Computed values

[r2SCAN+U] rhombohedral strontium ferrate(IV) (R3m): cell volume per atom = 12.1 Å^3/atom
[r²SCAN] monoclinic NbTi₅C₆ (C2/m): cell volume per atom = 10.3 Å^3/atom
[HSE06+D3] monoclinic BeCuAgSiTe₄ (P2): cell volume per atom = 25.2 Å^3/atom
[r²SCAN] tetragonal TiScN₂ (I4₁/amd): cell volume per atom = 10.3 Å^3/atom
[r2SCAN+D4] hexagonal aluminum monosulfide (P6₃/mmc): cell volume per atom = 21.9 Å^3/atom
[r2SCAN+rVV10] RbAu(OH)4 (I222): cell volume per atom = 11.3 Å^3/atom
[r²SCAN] orthorhombic MgCs₂Te₂ (Ibam): cell volume per atom = 45.6 Å^3/atom
[r²SCAN] orthorhombic Ti₄SiB₇ (Pmmm): cell volume per atom = 9.2 Å^3/atom